Within WC, LiFeF4 (space group Cmmm) (+1.6% uniaxial strain along [100]) is found to have a largest atomic spin magnetic moment of 4.053 μ_B.